1. Zr2MoSi6 (C222): hybrid DFT (HSE06) density of states within about 0.2 eV of the Fermi level 0.203 states/eV per atom
2. Zr$_{5}$RuFe$_{4}$ (P4/mmm): DFT-PBEsol theoretical band gap 0.00 eV